We ran DFT-PBEsol on MgPt5As in P4/mmm and found that its electronic density of states near the Fermi level (within about 0.4 eV) is 0.438 states/eV per atom.
When TiWHf2O8 in Imm2 is calculated with DFT-PBEsol, the net magnetic moment μ is 0.17 Bohr magnetons per atom.
We ran evGW0@r²SCAN on strontium monoxide in P42/mnm and found that its calculated Eg is 3.92 eV. Experimentally, SrO (Fm-3m) has a band gap of 5.8 eV.
When Rb4KH5 in R-3m is calculated with SevenNet-0 (machine-learned potential), the min. optical phonon freq. at Γ (imag. as negative) is 31.32 cm^-1.